We ran r²SCAN on interstitial Ne in MnP-type PdGe (Pnma) and found that its lattice volume expansion due to a single neon interstitial is 21.9 Å3 and its ΔM_tot of the cell on adding one Ne atom is 0.00 μB.